Computed values

| Formula | Method | Remark | Log10 of the desorption rate constant in s⁻¹ (200 °C) | Log10 of the desorption rate constant in s⁻¹ (300 °C) | Log10 of the desorption rate constant in s⁻¹ (400 °C) |
|---|---|---|---|---|---|
| BH2OC(CH3)(CHC(CH3)(O)) adsorbed on the Mo (111) facet | detailed balance with unit sticking on RPBE//rev-vdW-DF2 | the same calculation in rev-vdW-DF2 missed its lab check on binding energies | 5.6 | 7.9 | 9.5 |